Calculated properties

According to HSE03, ScAlCl$_{6}$ (No. 146) (remark: doubtful: it includes the strain energy of another functional's geometry) has a ScCl$_{3}$–AlCl$_{3}$ mixing energy (R$\bar{3}$ endmembers as reference) of 10.37 meV atom⁻¹.